HSE03 run on intermetallic CaAgCu4 in F-43m, neutral antisite silver on the calcium sublattice, 24-atom cell finished: density of states within about 0.4 eV of the Fermi level = 0.279 states/eV per atom
HSE run on intermetallic Hf2PtAl2 in P4/mbm, neutral native platinum interstitial, 40-atom cell finished: density of states within about 0.4 eV of the Fermi level = 0.210 states/eV per atom